Calculated properties

monoclinic MgYPd4SnPb [#12] | r2SCAN | density 9.664 g/cm³ | mean distance to the nearest neighbour 2.777 Å | lattice constant a 15.73 Å | lattice constant b 4.684 Å | lattice constant c 8.178 Å | β of the conventional cell 99.55 °
orthorhombic Ca-Pd-Pt-Al compound Ca2Pd3Pt3Al4 [#65] | r2SCAN | density 8.561 g/cm³ | mean distance to the nearest neighbour 2.648 Å | lattice constant a 5.602 Å | lattice constant b 9.713 Å | lattice constant c 7.790 Å | mean distance from Pt to its 8 nearest neighbours 2.667 Å